crystal	symmetry	method	mean atomic volume [A^3/atom]
NaLaCa₂Se₄	Cmmm	HSE06 hybrid DFT	27.3